First-principles data

formula, space group, system, method, remark, E_surf [J m-2]
(SF6)(F2), R-3, (14-50) surface plane, r2SCAN+rVV10, -, 0.09
Sn8Ge23TcTe32, Cm, (001) surface, r2SCAN+rVV10, -, 0.35
CaY2O4, Fd-3m, (100) surface plane, DFT (r2SCAN), -, 1.08
TaNi2Ru, Ama2, "(100) surface plane, spin polarization neglected", DFT (r2SCAN), -, 2.57
In14Ge6SeS28, P-1, (100) surface, DFT (r2SCAN), perhaps lowered by a distortion, 0.25
MnW6O12, R-3, (21-31) surface plane, DFT (r2SCAN), -, 1.60
Nb6Ni16Ge3As4, R-3m, "(11-23) surface plane, spin polarization neglected", DFT (r2SCAN), -, 1.85
Ba2InSb2F, P212121, (001) surface plane, r2SCAN+rVV10, -, 0.69
LiTa3O3, Pm-3m, (111) surface plane, DFT (r2SCAN), -, 1.01
Ti4CuAu3, Pmm2, (120) surface plane, DFT (r2SCAN), -, 1.76
SO2 (sulfur(IV) oxide), Aea2, (100) surface plane, DFT (r2SCAN), -, 0.07
Sr2Cu2Al, Immm, (100) surface, DFT (r2SCAN), -, 0.66
Li6Ca3MgP2N8, Pm, (101) surface plane, DFT (r2SCAN), may be polar, 1.10
ScAlGe3O9, P-1, (1-21) surface plane, DFT (r2SCAN), -, 1.30
Cd4ZnBe3S8, Pc, (011) surface plane, r2SCAN+rVV10, -, 0.61
NaCl-type thorium nitride, -, (100) surface plane, r2SCAN+rVV10, -, 1.49